First-principles data

With DFT-PBEsol, we obtain for Ge₅C (space group No. 119) a density of states within about 0.2 eV of the Fermi level of 0.116 states/eV per atom. Calculations on SrInVO4 (space group I4mm) with rSCAN yield a density of states within about 0.2 eV of the Fermi level of 0.241 states/eV per atom. Calculations on AgPb₂Sn₂ (space group No. 37) with DFT (r2SCAN) yield a density of states within about 0.2 eV of the Fermi level of 0.516 states/eV per atom. With DFT-PBEsol, we obtain for Fe₄Co (space group No. 69) (+2% biaxial strain in the (001) plane, other dimensions held) (remark: doubtful) a density of states within about 0.2 eV of the Fermi level of 0.749 states/eV per atom and an energy relative to the unstrained cell of 11.55 meV/atom. Calculations on V2Ir3Cu3 (space group P-4m2) with WC yield a density of states within about 0.2 eV of the Fermi level of 0.923 states/eV per atom, a spin polarisation near the Fermi level of 34.62 % and a largest spin moment on one atom of 0.793 μB. With DFT (r2SCAN), we obtain for face-centered cubic Be a density of states within about 0.2 eV of the Fermi level of 0.072 states/eV per atom. Calculations on CoIrNiAl (space group No. 47) with DFT-PBE yield a density of states within about 0.2 eV of the Fermi level of 1.208 states/eV per atom, a mean Fermi velocity of 2.538 10⁵ m/s, a spin polarisation near the Fermi level of -28.48 % and a largest spin moment on one atom of 1.084 μB. With DFT-PBE, we obtain for a sheet of VSSe a density of states within about 0.2 eV of the Fermi level of 0.365 states/eV per atom, a spin polarisation near the Fermi level of -10.74 % and a largest spin moment on one atom of 0.838 μB. Calculations on CaTlBi (space group No. 216) with DFT (LDA) (remark: doubtful) yield a density of states within about 0.2 eV of the Fermi level of 0.460 states/eV per atom. Calculations on Pt₂TaSi (space group No. 26) (+0.75% uniaxial strain along [001]) with DFT-PBE yield a density of states within about 0.2 eV of the Fermi level of 0.498 states/eV per atom, an energy relative to the unstrained cell of 0.350 meV/atom and a uniaxial stress, positive in tension of 0.769 GPa. Calculations on ordered TiTe₀.₂₅S₀.₇₅ (space group No. 187) (+3% shear strain between [1-100] and [11-20]) with DFT (LDA) yield a density of states within about 0.2 eV of the Fermi level of 0.657 states/eV per atom. Calculations on Pd6GeSi2 (space group P-6) with revPBE yield a density of states within about 0.2 eV of the Fermi level of 0.214 states/eV per atom. Calculations on RuSi2 (space group Fm-3m) (on the lattice of NiSi2) with DFT (LDA) yield a density of states within about 0.2 eV of the Fermi level of 0.646 states/eV per atom and a mean Fermi velocity of 6.145 10⁵ m/s. Calculations on AuBiPF (space group No. 156) with TPSS yield a density of states within about 0.2 eV of the Fermi level of 0.500 states/eV per atom and a mean Fermi velocity of 5.430 10⁵ m/s. Calculations on ZrCo₃B₂ (space group No. 191) with LAK yield a density of states within about 0.2 eV of the Fermi level of 0.406 states/eV per atom. Calculations on A15 Zr₃Au (space group No. 223) (-2% biaxial strain in the (110) plane) with DFT-PBE yield a density of states within about 0.2 eV of the Fermi level of 1.068 states/eV per atom, an energy relative to the unstrained cell of 10.15 meV/atom and a mean in-plane stress, positive in tension of -4.105 GPa.